Simulation summary

[r2SCAN with spin–orbit coupling] monoclinic BaO6PV in P21/c, hole-type charge carriers: thermoelectric power (TEP) at 600 K with doping of 1e+18 per cubic centimetre = 744 μV/K, thermoelectric power (TEP) at 600 K with doping of 1e+19 per cubic centimetre = 546 μV/K, thermoelectric power (TEP) at 600 K with doping of 1e+20 per cubic centimetre = 349 μV/K, thermoelectric power (TEP) at 600 K with doping of 1e+21 per cubic centimetre = 158 μV/K